Fr2NaInCl6 [Fm-3m, #225]
functional: r²SCAN+rVV10
average atomic basin volume of francium from Bader analysis: 40.5 Å^3
average atomic basin volume of sodium from Bader analysis: 8.9 Å^3
average atomic basin volume of indium from Bader analysis: 13.3 Å^3
average atomic basin volume of chlorine from Bader analysis: 31.5 Å^3